DFT results

We ran r2SCAN+SOC on a neutral calcium vacancy in Ca2Zn2SiGe (#187) (vs. pure elements, 24 atoms/cell) and found that its defect formation enthalpy ΔH_f is 3.58 eV. We ran PBEsol on a neutral Mo vacancy (site 3 of 4) in Mo5Cr3N8 (Pmm2) (32-atom cell, from the pure elements) (remark: doubtful: the cells may be in different spin or electronic states, so their differences needn't come from the stated change) and found that its defect formation enthalpy ΔH_f is 1.51 eV.